Simulation summary

HSE06+D3 gives monoclinic Bi₂Sb₄SeTe₈ (Cm, no. 8) (+3.6% biaxial strain in the (001) plane) a calculated VBM–CBM gap of 0.40 eV.
SCAN gives cubic AgMnF₃ (Pm3̄m, no. 221) (on the lattice of AgZnF3) a net magnetic moment μ of 0.97 μB/atom.
PBEsol predicts that orthorhombic Hf₂MgC (Cmcm, no. 63) has a DOS within ~0.2 eV of EF of 0.516 states/eV per atom.
HSE06 predicts that cubic GeSiO₃ (Pm3̄m, no. 221) has a mass density of 5.433 g/cm^3, a mean nearest-neighbour distance of 1.932 Å, a cell length a of 3.569 Å and a mean bond length between the Si site and its 6 nearest neighbours of 1.784 Å.
LDA predicts that orthorhombic NiTiSb₂O₈ (Cmmm, no. 65) has a largest single-site spin moment (m_max) of 1.525 μ_B.
r2SCAN gives hexagonal MoAu₂ (P6/mmm, no. 191) a net magnetic moment μ of 0.30 μB/atom.
r²SCAN+D3(BJ) gives AgSb2Cl12 (P-1) a calculated VBM–CBM gap of 0.00 eV.
TASK predicts that monoclinic Sn₃Si₃P₈ (Pm, no. 6) has a reflectance R at λ = 589 nm of 34.59 %, a real part of the complex refractive index at 589 nm of 3.705, an absorption index k at 589 nm of 0.722, a real part of the complex refractive index at 193 nm of 1.736 and an absorption index k at 193 nm of 2.374.
PBEsol predicts that PbHg2ZnTe4 (R3m) (remark: doubtful: the gap is so narrow that the bands may be inverted) has an electron effective mass m* of 0.07 m_0.
PBEsol predicts that orthorhombic RbHg₂AlTe₄ (I222, no. 23) has a calculated smallest valence-to-conduction band gap at the same k-point of 1.104 eV.
r2SCAN predicts that monoclinic In₄S₄SeTe (C2/m, no. 12) has a reflectance R at λ = 589 nm of 45.40 %, a real part of the complex refractive index at 589 nm of 2.743, an absorption index k at 589 nm of 2.467, a real part of the complex refractive index at 193 nm of 1.441 and an absorption index k at 193 nm of 1.831.
M08-HX predicts that monoclinic C₆H₄S₄ (P2₁/c, no. 14) has a calculated VBM–CBM gap of 4.67 eV.
HSEsol+SOC predicts that NiAs-type aluminum arsenide (P6₃/mmc, no. 194) (+1% uniaxial strain along [0001]) has a calculated VBM–CBM gap of 0.00 eV. In the lab, unstrained AlAs (F-43m) shows a band gap of 2.16 eV (298 K).
HSE06 predicts that Sr2ZnO3 (P-3m1) (on the lattice of Ca2ZnO3) has a calculated VBM–CBM gap of 4.88 eV.
r2SCAN predicts that monoclinic Nb₄Co₃Ni₃Al₂ (Pm, no. 6) has a DOS within ~0.4 eV of EF of 1.115 states/eV per atom.
r²SCANh predicts that CdTeMoO6 (P21212) has a calculated smallest valence-to-conduction band gap at the same k-point of 4.279 eV. Measurements on CdTeMoO6 (tetragonal, P-421m) find a band gap of 3.59 eV.